Computed values

With HSE12, we obtain for the (110) surface plane of barium titanium sulfide BaTiS4 [C2/c] (film thickness 12.7 Å) a calculated bandgap of 2.6 eV.
With r²SCAN, we obtain for the (110) surface plane of Rh-Al compound Rh8Al [I4/mmm] (film thickness 22.7 Å) a calculated bandgap of 0.0 eV.
Experimentally, bulk SiTe (amorphous) has an optical gap of 1.24 eV (mobility edge to mobility edge transition, pump-probe reflectivity). Calculations on a sheet of SiTe [P-3m1] (1 layer) with HSE03+SOC (remark: doubtful) yield a calculated bandgap of 0.3 eV.
Calculations on the (11-20) surface plane of Cd5S2Se3 [R3m] (film thickness 4.2 Å) with HISS yield a calculated bandgap of 3.2 eV.